First-principles data

initially bare Mo(110), then modified (added Br: 1.2 per nm²), recoil ejection of Br from the surface, kick along the outward normal to the Br atom, which has 3 Br-Mo bonds to the surface and is outermost, 0.84 nm² cell at 0 K, one trajectory after a recoil of 4.379 eV
functional: r2SCAN molecular dynamics
restoring force on Br at 16.61 fs: 1.84 eV/Å
restoring force on Br at 35.69 fs: 1.81 eV/Å
restoring force on Br at 54.23 fs: 1.50 eV/Å
restoring force on Br at 80.84 fs: 1.04 eV/Å
restoring force on Br at 113.35 fs: 0.58 eV/Å
restoring force on Br at 149.35 fs: 0.33 eV/Å